{"compound": "Mo self-diffusion in bulk Mo", "method": "r2SCAN", "remark": "this method missed its lab check", "migration barrier of the Mo self-interstitial [eV]": 0.07}